Calculated properties

The (211) surface of Cu2ScO4 (space group I41/a) (ending in Cu over O) was studied in r2SCAN, where its work function equals 4.91 eV.
Within HSE06 on a learned potential's paths, Mg migration by the vacancy mechanism in MgCd3Te4 (space group P-43m) (charge: 2, path: the easiest) is found to have a migration energy for hops restricted to the diffusing species' own sites of 1.36 eV.
Li on Hg's site in AgHg2GaS4 (space group I-42m) was studied in HSE06, where its transition level (1+/1-) above Ev equals 0.21 eV and its transition level (1+/1-) below Ec equals 0.98 eV.
Within r²SCAN+U, the (110) MgO₄Ti₂ surface (space group I4₁/a) (top layer half a layer of Mg, then O) is found to have a perpendicular relaxation of the outermost magnesium atoms away from the slab's central plane of -0.02 angstrom.
the (10-11) 2H-copper indium oxide surface (top layer half a layer of In, then O) was studied in r2SCAN, where its surface energy per unit area equals 1.19 J/m2.
Within CCSD(T) embedded in RPA+, Cu migration by the interstitial mechanism in In2O3 (bixbyite, charge +1) (remark: this method missed its lab check) is found to have a three-dimensional diffusion barrier of 0.30 eV.
Within r²SCAN+rVV10, the (110) AgCd₂GaTe₄ surface (space group I-42m) (top layer AgGaTe₂, then Te, from the bulk band edges) is found to have an ionisation energy of 5.32 eV.
Within HSE06, a zinc–chlorine defect pair (Zn_Cu–Cl_O) in cuprite (red copper oxide) (remark: the host may rearrange around Cl_O–Zn_Cu(-2)) is found to have a net spin magnetic moment ms at defect charge -2 of 0 Bohr magnetons.
Within HSE06, the (221) BCuSSe surface (space group Cc) (top layer CuS, then CuB₂SeS, from the bulk band edges) is found to have an ionisation energy of 5.65 eV.
The (100) surface of Ti6Ir7Al16 (space group Fm-3m) (ending in 4 Al over Ti and, on the other side, ending in 4 Al over Ti4Ir3) was studied in r2SCAN, where its averaged surface energy E_surf equals 2.09 J/m2 and its tensile surface stress averaged over both faces and all in-plane directions equals 1.3 N/m.
Within r²SCAN+rVV10 with HSE06 band edges, a mercury-on-sulfur antisite (Hg_S) in Hg₂MgS₃ (space group Cmc2₁) (site 8b at 0.16 0.33 0.88, in the growth that favours it most) (remark: further charges may be stable) is found to have a defect formation energy at mid-gap of 0.83 eV.
Within HSE06, a vacancy–aluminum defect pair (V_O–Al_Si) in hafnium(IV) silicate (space group I4₁/amd) (remark: another spin is within 0.1 eV) is found to have a net spin magnetic moment ms at defect charge -3 of 0 Bohr magnetons.
The (10-10) surface of Sc3Ru3GeP2 (space group P-62m) (ending in Sc over P) was studied in r2SCAN, where its perpendicular relaxation of the outermost scandium atoms away from the slab's central plane equals -0.15 angstrom.
Within r2SCAN, oxygen diffusion via vacancies in lanthanum aluminium oxide (rhombohedral, doubly positive) (remark: not checked against measurements) is found to have a migration barrier for the second-shortest hop (2.70 Å) of 0.72 eV.
gadolinium digermanate (space group C2/m) was studied in r2SCAN, where its E_hull equals 18 meV atom⁻¹, its cohesive energy (E_coh) equals 6.01 eV/atom and its theoretical density equals 5.94 g/cm^3. Experimentally, Gd2Ge2O7 (phase not stated) has a density of 6.7 g/cm³.
Within r²SCAN+rVV10 with HSE06 band edges, S on W's site in WMoS4 (space group Cmm2) (in the growth that favours it most) is found to have a defect formation energy of the +1 charge state for EF at the valence band edge of 3.40 eV, a defect formation energy of the 0 charge state for EF at the valence band edge of 3.08 eV, a defect formation energy of the -1 charge state for EF at the valence band edge of 3.83 eV, a defect formation energy of the -2 charge state for EF at the valence band edge of 5.16 eV and a defect formation energy of the -3 charge state for EF at the valence band edge of 7.16 eV.